r2SCAN+rVV10 shifted to the HSE06 gap predicts that Mg2K2SbP (P4mm) has a n∞ of 2.57, a high-frequency dielectric constant ε∞ of 6.59, a refractive index at 589 nm of 2.92, a Δn(λ → ∞) of 0.041, a birefringence Δn at 589 nm of 0.066 and a photon energy hν at the 1 per micron onset of direct absorption of 2.01 eV.